First-principles data

Task: estimate the r²SCAN result for O vacancy in low-density a-InGaZnO4 (density 5.24 g/cm³) (site-averaged, O coordination: 1 In + 1 Ga + 2 Zn) (remark: a learned potential made the glass; not checked against measurements).
Answer: energy referenced to the average over O sites, charge +2 -0.12 eV

Task: estimate the optB88-vdW//r²SCAN+rVV10 result for the reaction [C4H9S]* + AlMe2(OiPr) → Me* + [C4H9S]AlMe(OiPr) (AlMe2(OiPr) = isopropoxodimethylaluminium) at a full inhibitor layer of butanethiol (bound by BuSH → C4H9S* + ½ H2; 6.1 per nm²), less one molecule per cell, on clean Cu(111) (lateral cell area: 1.48 nm²) (remark: not checked against measurements).
Answer: final-state energy with products adsorbed, relative to reactants at infinite separation -0.12 eV

Task: estimate the PBEsol ΔSCF on r²SCAN+rVV10 geometries result for a Cl atom (in BCl3HHfO2; bonded to Hf; one of 3 alike) of the adsorbed product of the step B-O-H* + HfCl4 → B-O-HfCl3* + HCl (earlier: BCl3 binds at O-H and loses Cl as HCl, then H2O replaces the grafted group's Cl with OH, releasing HCl (twice)) on OH-terminated α-cristobalite SiO2(101) bearing 4.9 single Si–OH groups per square nanometer (adsorbed at an areal density of 0.61/nm²) (remark: its lab check passed, but had no case like this; the product may have lower forms).
Answer: BE(Cl 2p3/2) relative to E_vac of the surface prior to adsorption (single-line experimental calibration) 204.46 eV

Task: estimate the r²SCAN+rVV10 result for initially bare InP(110), after adsorbing 8.2 Cl per nm² (1.47 nm² cell) (remark: a rebuilt layer, which a real surface needn't reach).
Answer: initial mean Bader charge of surface In later bonded to 1 added Cl 0.89 e, ⟨q_Bader⟩ after modification, surface In coordinated by 1 added Cl 1.20 e, initial mean bond distance to back-bonded P neighbours, intact bonds, for surface In that takes up 1 added Cl 2.529 Å and mean d(In–P) of intact back bonds, post-modification, surface In with 1 added Cl 2.582 Å

Q: What does LAK on r²SCAN geometries give for a Ga atom (bonded to 5 O; to 4 O without the defect; 2.45 Å from the defect) at interstitial H (charge -1; as a hydroxyl; nearest metals Ga at 2.4 Å, Ga at 2.5 Å, Ga at 2.5 Å, Ga at 2.8 Å and In at 2.9 Å) in In-Ga-O in the amorphous phase (In:Ga at. ratio 1:1) (remark: such values missed their lab check; a learned potential made the glass; it may ionize in a larger cell; metals trap two of the electrons, and in HSE06 such forms are almost never as stable as charge +1; includes a lasting rearrangement of the glass)?
A: The C_Q(⁷¹Ga) is -19.7 MHz.

Task: estimate the transition-state theory on r²SCAN+rVV10 result for tetrakis(dimethylamido)hafnium adsorbed on a full inhibitor layer of benzotriazole (bound by benzotriazole → C6H5N3*; 1.9 per nm²) on clean Ru(0001) (lateral cell area: 1.57 nm²) (remark: not checked against measurements; with estimated vibrations).
Answer: Arrhenius activation energy for molecular desorption (250 °C) 1.49 eV, log10 of the pre-exponential factor for molecular desorption in s⁻¹ at 250 °C 23.6, log10 of the molecular desorption rate constant in s⁻¹ at 150 °C 5.8, log10 of the molecular desorption rate constant in s⁻¹ at 250 °C 9.3 and log10 of the molecular desorption rate constant in s⁻¹ at 350 °C 11.5

Task: estimate the PBEsol on HSE06 geometries result for H at an interstitial site neighboring Al substituting for Hf (H_i–Al_Hf) in monoclinic hafnium oxide (charge +1, spin 1/2, about C1 symmetry, nucleus: Hf with 7 O at 2.02 to 2.25 Å, 2.2 Å from the atom with the most spin) (remark: a lower, rearranged state exists).
Answer: site spin magnetisation (Voronoi-cell integration) -0.005 electrons

Task: estimate the PBE0-D3(BJ) on r²SCAN+rVV10 geometries result for the reaction Mg-O + H2O → Mg-OH + H-O of one molecule with one Mg-O bond in a-MgAl2O4 (mean of representative bonds, n = 3) (remark: barely checked against measurements; a learned potential made the glass; probably about 0.2 eV too low, to judge by coupled cluster on molecules; the search is unsure in glasses with a metal; at some sites the attacked bond doesn't fully break).
Answer: relative TS energy ΔETS (w.r.t. the gas-phase reactant and guest-free glass) 1.01 eV

Task: estimate the rev-vdW-DF2 result for the Mo(OH)Cl4* fragmentation step giving MoCl4* + OH* on an Mo(110) slab (remark: this method missed its lab check).
Answer: activation barrier relative to the adsorbed reactant 0.30 eV

Task: estimate the r²SCAN ΔSCF result for Ge on Si's site next to Se on Si's site in diamond cubic Si in Fd-3m (charge 0, atom: Ge with 3 Si at 2.36 to 2.37 Å and 1 Se at 2.68 Å, part of the defect) (remark: such values missed their lab check; one k-point can split like atoms by about 0.3 eV).
Answer: Ge 2p initial-state CLS vs. Ge_Si (q = 0) 0.33 eV

Q: What does GGA-PBEsol give for Cs1 Ga7 in R-3m, rhombohedral (r2SCAN lattice parameters and atomic positions)?
A: The mean Fermi velocity vF is 6.54 ×10⁵ m/s.

Task: estimate the r²SCAN result for interstitial Ag in cubic Y2O3 in Ia-3 (remark: the guest may have taken a host atom's site; this charge state isn't settled).
Answer: silver Bader net charge at a total defect charge of -2 -0.57 e

Q: What does r²SCAN+rVV10 give for a freestanding (011)-oriented ZrO2 thin film 8 cation layers thick, cut from the ferroelectric orthorhombic Pca2_1 phase (spontaneous polarization along c, positive termination takes up 2 OH⁻ and negative termination 2 H⁺, both per 38 Å²) (remark: not checked against measurements)?
A: The mean bond length in cation plane 7 from the P+ surface is 2.141 Å and the mean bond length in cation plane 8 from the P+ surface is 2.074 Å.

Task: estimate the HSE06 on r²SCAN+rVV10 geometries result for single-layer GeS with the SnS-type structure (in a form with no polar shift, on the polar form's lattice) (remark: not checked against measurements).
Answer: energy measured from that of the polar phase 824.44 meV per 4-atom cell

Q: What does transition-state theory on HSE06-D3(BJ)//r²SCAN+rVV10 give for dichlorobis(cyclopentadienyl)hafnium adsorbed on β-Si3N4(0001) surface with OH and NH densities of 6.0 and 6.0 nm⁻², respectively (1.50 nm² slab cell, gas phase at 10 Pa) (remark: not checked against measurements; the slab has a lower form)?
A: The base-10 logarithm of the equilibrium fractional coverage of the intact adsorbate at 250 °C, without reactions is -6.2.

Task: estimate the r²SCAN (VASP) result for Ca on Ga's site at the extrinsic stacking fault on (111) in GaAs in F-43m (charge -1).
Answer: calcium Bader net charge at the nearest site to the fault plane 1.4 e, minimum Ca–As separation for the site nearest the fault plane 2.735 Å, distance of the Ca atom from its nominal position when occupying the site nearest the fault plane 0.16 Å, Bader charge of Ca far from the fault 1.4 e, distance from Ca to its nearest As neighbor in the bulk-like region far from the fault 2.729 Å and distance of the Ca atom from its ideal site in the bulk-like region far from the fault 0.04 Å